compound & space group & case & theory & remark & result \\
\hline
HgGaSi5As3 & P1 & - & r²SCAN+rVV10 & - & formation enthalpy -0.02 eV per atom \\
Zn$_4$SeS$_3$ & No. 38 & - & ensemble Monte Carlo (on r²SCAN's valleys corrected by HSE06) & - & (v$_{peak}$ − v$_d$(2E_peak))/v$_{peak}$ for electrons 28 %; peak drift velocity v$_p$ of electrons 1.74 10⁷ cm/s; E-field to attain 90% of max. electron velocity 49 kV/cm; Monte Carlo electron mobility along the field 450 cm²/Vs; threshold field E$_{th}$ for peak electron velocity 65 kV/cm; average electron energy at 100 kV/cm 0.730 eV \\
CuAu3Ga3AlTe8 & P-4 & - & r²SCAN+rVV10 & - & volume 28.9 Å^3/atom \\
BeSnSb$_2$ & No. 122 & - & r²SCAN+rVV10 & - & density ρ 5.54 g/cm^3; energy above the lowest-energy combination of other phases -18 meV per atom; crystal binding energy relative to isolated atoms 3.26 eV per atom \\
Li$_2$Cu$_5$S$_5$ & No. 5 & (11$\bar{2}$) slab & r2SCAN & - & surface energy γ 0.42 J/m2 \\
LiBeSb & No. 160 & (0001) slab, another cut & r²SCAN+rVV10 & - & surface energy γ 0.70 J/m2 \\
ZnB4N4 & P-3m1 & - & r²SCAN+rVV10 & - & volume 10.2 Å^3/atom \\
Sc$_3$Ga$_5$ & No. 62 & - & r2SCAN & - & average interband ε$_2$ from 800 to 2500 nm 44.9; ⟨σ$_{abs}$⟩/V over the 700–1350 nm band for a small sphere in H₂O 4.8 μm² per μm³; ⟨σ$_{abs}$⟩/V over the 400–700 nm band for a small sphere in H₂O 15.0 μm² per μm³ \\
ZnWN$_2$ & No. 156 & temperature: 300 & Boltzmann equation in r²SCAN & without scattering by electrons & Tr(κ$_L$)/3 at 300 K from DFT (r2SCAN) and the Boltzmann transport equation 22.10 W/mK; smallest principal value of the lattice thermal conductivity tensor at 300 K calculated with the r²SCAN functional 9.28 W/mK; r2SCAN anisotropy ratio (max/min) of the lattice thermal conductivity κ$_L$ at 300 K 3.1 \\
Ca2ZrNbO6 & P21/c & - & r²SCAN+rVV10 & - & free-carrier plasma frequency along the direction where it is highest 0.64 eV \\
Na$_4$WO$_5$ & No. 14 & - & HSE06 & - & calculated minimum direct band gap 5.16 eV \\
BaIn$_2$O$_4$ & No. 33 & - & r²SCANh & - & magnetic moment per atom 0.00 μ_B/atom \\
V6IrSi & P-4m2 & (102) surface & r2SCAN & - & surface energy γ 3.06 J/m2 \\
Rb$_2$Au$_3$ & No. 71 & - & r2SCAN & - & calculated VBM–CBM gap 0.00 eV \\
Cs$_8$Te & No. 87 & - & r2SCAN & - & highest magnetic moment on any atom 0.03 Bohr magnetons; net magnetization 0.00 T; absolute value of the spin polarization at E$_F$ 0.00 % \\
Mg$_2$Ni & No. 63 & - & r2SCAN & the magnetic order is undecided & magnetic moment per atom 0.08 μ_B/atom \\
AgCuBeSnTe$_4$ & No. 82 & temperature: 300 & r²SCAN+rVV10 & - & c-axis lattice thermal conductivity at 300 K from the Boltzmann transport equation with r2SCAN 3.66 W/mK \\
WCo$_6$Ga & No. 225 & - & r2SCAN & - & density ρ 10.93 g/cm^3; energy above the lowest-energy combination of other phases 182 meV per atom; crystal binding energy relative to isolated atoms 4.76 eV per atom; electronic DOS g(E$_F$) 0.52 per eV per atom \\
CsZnInAs2 & C2/m & - & a photodiode's simulation (drift-diffusion, with HSE06's gap and carriers and r²SCAN's spectrum) & - & photodiode 3 dB bandwidth 8.67 GHz; bandwidth-efficiency product (BEP) 4.81 GHz; saturation photocurrent density 4423.5 A/cm²; quantum efficiency at a wavelength of 940 nm 56 % \\
TaOBr$_3$ & No. 136 & - & r2SCAN & - & electronic dielectric permittivity ε$_{el}$ (r2SCAN meta-GGA) 4.11 \\
LaGdCuTiO$_6$ & No. 4 & - & HSE06 & - & high-frequency dielectric constant 4.87; minimum optical phonon frequency at q = 0 73 1/cm; max. Gamma-point phonon frequency (incl. LO/TO splitting) 775 1/cm; average frequency of the IR-active modes 175 1/cm; largest principal refractive index 2.23 \\
β-Mg3As2 & P-3m1 & temperature: 900, bands: hse06, carriers: electrons, doping: 19 & strained cells' stresses (r²SCAN+rVV10) & - & longitudinal (P-wave) modulus fed into AMSET 97 GPa \\
PtI2 & R-3 & - & HSE06+D3 & - & magnetic moment per atom 0.00 μ_B/atom \\
GdLu$_3$O$_6$ & No. 146 & - & HSE06 & the magnetic order is undecided & highest magnetic moment on any atom 6.86 Bohr magnetons; net magnetization 0.58 T; energy change from FM to the most stable non-FM ordering 0.0 meV per magnetic atom \\